Simulation summary

According to optB86b-vdW, 4-layer MoSe₂ with AbA BaB AbA BaB stacking (sites lettered from the bottom, anions in capitals) (remark: not checked against measurements) has an interlayer distance between the facing atomic planes of layers 1 and 2 from the bottom of 3.174 angstrom, an interlayer distance between the facing atomic planes of layers 2 and 3 from the bottom of 3.176 angstrom and an interlayer distance between the facing atomic planes of layers 3 and 4 from the bottom of 3.174 angstrom.
According to DFT (LDA), 5L WS₂ (AbA BcB AbA CaC AbA) (sites lettered from the bottom, anions in capitals) (remark: not checked against measurements) has an interlayer distance between the facing atomic planes of layers 1 and 2 from the bottom of 2.936 angstrom, an interlayer distance between the facing atomic planes of layers 2 and 3 from the bottom of 2.942 angstrom, an interlayer distance between the facing atomic planes of layers 3 and 4 from the bottom of 2.944 angstrom and an interlayer distance between the facing atomic planes of layers 4 and 5 from the bottom of 2.939 angstrom.
According to r²SCAN+rVV10, a 4-layer stack of GaSe in AbbA BccB AbbA BccB stacking (sites lettered from the bottom, anions in capitals) has an interlayer distance between the facing atomic planes of layers 1 and 2 from the bottom of 3.314 angstrom, an interlayer distance between the facing atomic planes of layers 2 and 3 from the bottom of 3.305 angstrom and an interlayer distance between the facing atomic planes of layers 3 and 4 from the bottom of 3.315 angstrom.
At the DFT (LDA) level, a 3-layer stack of WSe2 in AbA CaC AcA stacking (sites lettered from the bottom, anions in capitals) (remark: not checked against measurements) shows an interlayer distance between the facing atomic planes of layers 1 and 2 from the bottom of 3.085 angstrom and an interlayer distance between the facing atomic planes of layers 2 and 3 from the bottom of 3.067 angstrom.
According to optB86b-vdW, a 5-layer stack of BN in Ab Ba Cb Ba Ab stacking (sites lettered from the bottom, anions in capitals) (remark: not checked against measurements) has an interlayer distance between the facing atomic planes of layers 1 and 2 from the bottom of 3.275 angstrom, an interlayer distance between the facing atomic planes of layers 2 and 3 from the bottom of 3.248 angstrom, an interlayer distance between the facing atomic planes of layers 3 and 4 from the bottom of 3.248 angstrom and an interlayer distance between the facing atomic planes of layers 4 and 5 from the bottom of 3.275 angstrom.
According to r²SCAN+rVV10, a stack of α-In2Se3-type Ga2Se3 (fourfold side down), α-In2Se3-type Ga2Se3 (fourfold side up) and α-In2Se3-type Ga2Se3 (fourfold side down) (bottom to top) in AbBcA BcAaB AbBcA stacking (sites lettered from the bottom, anions in capitals) (remark: not checked against measurements) has an interlayer distance between the facing atomic planes of layers 1 and 2 from the bottom of 3.185 angstrom and an interlayer distance between the facing atomic planes of layers 2 and 3 from the bottom of 3.311 angstrom.
At the optB86b-vdW level, a trilayer slab of one MoS₂ layer beneath two WS₂ layers with atomic planes in the sequence AbA BaB AcA from bottom to top (sites lettered from the bottom, anions in capitals, strained to a common lattice) (remark: not checked against measurements) shows an interlayer distance between the facing atomic planes of layers 1 and 2 from the bottom of 3.068 angstrom and an interlayer distance between the facing atomic planes of layers 2 and 3 from the bottom of 3.070 angstrom.
According to rev-vdW-DF2, a 3-layer stack of MoS2 in AbA CaC AbA stacking (sites lettered from the bottom, anions in capitals) (remark: not checked against measurements) has an interlayer distance between the facing atomic planes of layers 1 and 2 from the bottom of 3.018 angstrom and an interlayer distance between the facing atomic planes of layers 2 and 3 from the bottom of 3.018 angstrom.
At the optB86b-vdW level, a 4-layer stack of H-MoTe2 in AbA BcB AbA BaB stacking (sites lettered from the bottom, anions in capitals) (remark: not checked against measurements) shows an interlayer distance between the facing atomic planes of layers 1 and 2 from the bottom of 3.448 angstrom, an interlayer distance between the facing atomic planes of layers 2 and 3 from the bottom of 3.453 angstrom and an interlayer distance between the facing atomic planes of layers 3 and 4 from the bottom of 3.408 angstrom.
According to DFT (LDA), a 3-layer stack of WSi2N4 in AbBcBbA CaAbAaC AbBcBbA stacking (sites lettered from the bottom, anions in capitals) (remark: not checked against measurements) has an interlayer distance between the facing atomic planes of layers 1 and 2 from the bottom of 3.000 angstrom and an interlayer distance between the facing atomic planes of layers 2 and 3 from the bottom of 3.000 angstrom.
At the r²SCAN+rVV10 level, a 5-layer stack of InSe in AbbA CaaC AbbA CaaC AbbA stacking (sites lettered from the bottom, anions in capitals) shows an interlayer distance between the facing atomic planes of layers 1 and 2 from the bottom of 3.126 angstrom, an interlayer distance between the facing atomic planes of layers 2 and 3 from the bottom of 3.115 angstrom, an interlayer distance between the facing atomic planes of layers 3 and 4 from the bottom of 3.115 angstrom and an interlayer distance between the facing atomic planes of layers 4 and 5 from the bottom of 3.126 angstrom.
According to DFT (LDA), 2L-WSe₂ on 1L-MoSe₂ (AbA BaB AbA stacking) (sites lettered from the bottom, anions in capitals, strained to a common lattice) (remark: not checked against measurements) has an interlayer distance between the facing atomic planes of layers 1 and 2 from the bottom of 3.059 angstrom and an interlayer distance between the facing atomic planes of layers 2 and 3 from the bottom of 3.069 angstrom.
At the r²SCAN+rVV10 level, a stack of α-In2Se3-type In2S3 (fourfold side down), α-In2Se3-type In2S3 (fourfold side up) and α-In2Se3-type In2S3 (fourfold side down) (bottom to top) in AbBcA BaCcB CaAbC stacking (sites lettered from the bottom, anions in capitals) (remark: not checked against measurements) shows an interlayer distance between the facing atomic planes of layers 1 and 2 from the bottom of 2.985 angstrom and an interlayer distance between the facing atomic planes of layers 2 and 3 from the bottom of 3.021 angstrom.